| compound | space group | theory | theoretical smallest direct band-gap energy E_g,dir [eV] |
|---|---|---|---|
| GdTa3O9 | #11 | HSE06 hybrid DFT | 5.05 |